{"formula": "an adatom of Ni on free-standing monolayer WSe2 (2H) under 4% biaxial tension", "xc": "rev-vdW-DF2", "most stable charge with Fermi level in mid gap [e]": 0.00}